DFT results

ordered AgCl₀.₇₅Br₀.₂₅ (I4̄2m, #121); GGA-PBEsol; cell volume per atom: 26.3 Å3/atom
Hf₃Se₆TaTe₂ (P2/m, #10); r2SCAN+rVV10; cell volume per atom: 25.8 Å3/atom